DFT results

Crystal  Space group  Case  Method  Remark  Threshold defect concentration (lowering the lattice thermal conductivity at 300 K by 10%) [cm⁻³]  Threshold defect concentration (lowering the lattice thermal conductivity at 300 K by 50%) [cm⁻³]
4H-SiC  P63mc  Pb on Si's site, 4H polytype, hexagonal (h) Si site, neutral, averaged over directions  PBEsol (partly with r²SCAN force constants) + T-matrix and Boltzmann transport  the same calculation in r2SCAN missed its lab check; from a small supercell, whose images affect the defect strongly  9.6e+17  2.9e+19